ordered Hf0.5Ti0.5CuSi2 (space group P4mm), (100) slab, terminated by HfCuSi2 over TiCuSi2
functional: r²SCAN
work function: 4.48 eV

InZn3Sr3 (space group Cmcm), (001) slab, terminated by SrZn over Sr
functional: r²SCAN
work function: 2.74 eV

GaAgSr (space group P-6m2), (10-10) slab, terminated by Sr over Ga
functional: r²SCAN
work function: 2.58 eV

VYOSe2 (space group C2/m), (100) slab, terminated by O over Y
functional: r²SCAN
work function: 2.95 eV

Fe2P-type Pt2Ge (space group P-62m), (0001) slab, terminated by Pt3Ge2 over Pt3Ge
functional: r²SCAN
work function: 4.95 eV

Sn2Pr (space group Cmmm), (110) slab, terminated by Sn over Pr
functional: r²SCAN
work function: 3.89 eV

Pb7In8Sr21 (space group Fm-3m), (111) slab, terminated by 3 Sr over 3 Sr and 3 Pb
functional: r²SCAN
work function: 2.66 eV

RhCoBaGe2 (space group I-4m2), (103) slab, terminated by Rh over Ge
functional: r²SCAN
work function: 3.69 eV

C14 Fe2Mo, (10-11) slab, terminated by half a layer of Fe over 2 Fe
functional: r²SCAN
work function: 4.25 eV

Pd5La3Si (space group Imma), (011) slab, terminated by 2 Pd over LaPd2
functional: r²SCAN
work function: 3.90 eV

PtCuPSe2 (space group Cmc21), (100) slab, terminated by PtCuPSe2 over PtCuPSe2
functional: r²SCAN
work function: 5.25 eV

PtSrGe3 (space group I4mm), (101) slab, terminated by half a layer of Sr over Ge
functional: r²SCAN
work function: 2.92 eV

La4GeSb2Se (space group P2/m), (10-1) slab, terminated by La2GeSb over La
functional: r2SCAN+rVV10
work function: 3.74 eV

orthorhombic Ru2Si3, (010) slab, terminated by Ru over 2 Si and Ru
functional: r²SCAN
work function: 4.48 eV

Ni2Y3Ge3 (space group Cmcm), (100) slab, terminated by Ni2Y3Ge3 over Ni2Y3Ge3
functional: r²SCAN
work function: 3.85 eV

SrMg3Ga (space group P21/m), (001) surface, ending in Mg over Sr
functional: r²SCAN
work function: 2.87 eV

ZnAu3Mg2 (space group P4/mmm), (110) slab, terminated by ZnAu3Mg2 over ZnAu3Mg2
functional: r²SCAN
work function: 4.30 eV

ordered TiGe0.5Si1.5 (space group C2221), (130) slab, terminated by Ti2GeSi3 over Ti2GeSi3
functional: r²SCAN
work function: 4.14 eV

Al4Zn2Ca3 (space group C2/m), (100) slab, terminated by Zn over Al
functional: r²SCAN
work function: 3.68 eV

TmZnSn2 (space group P4/nmm), (001) surface, ending in 2 Sn over Tm
functional: r²SCAN
work function: 4.61 eV

Sc5Ti3N8 (space group R-3m), (0001) surface, ending in half a plane of Sc over 4 N
functional: r²SCAN
work function: 3.53 eV

VHfGe (space group I4/mmm), (101) slab, terminated by half a layer of V over Hf
functional: r²SCAN
work function: 3.46 eV

Ga2Y (space group P6/mmm), (0001) slab, terminated by 2 Ga over Y
functional: r²SCAN
work function: 4.41 eV

ScLaSb (space group I4/mmm), (103) slab, terminated by half a layer of Sc over Sb
functional: r2SCAN+rVV10
work function: 3.46 eV